Mg4ZrN4 (P-1), interstitial Mg; r²SCAN with HSE06 band edges (remark: further charges may be stable); emission width at 300 K (hole capture at charge +1): 0.53 eV